Simulation summary

a-SiCN:H with 39 at.% H (modeled as Si$_{36}$N$_{22}$C$_{28}$H$_{54}$), reaction Si-N + CH3OH → Si-OCH3 + H-N of one molecule with one Si-N bond, for scission of one 1.77 Å bond chosen for a low saddle-point energy, between the attacked Si (bonded to 2 N, 2 C) and the leaving N (bonded to 1 H, 2 Si, at 116° and 118° to the bond) by PBE0-D3(BJ) on r²SCAN+rVV10 geometries (remark: the glass is a bond-switching model; the attacked bond doesn't fully break) → computed gap of the cell at Γ (at the transition state) 5.55 eV, computed gap of the cell at Γ (in the product) 5.51 eV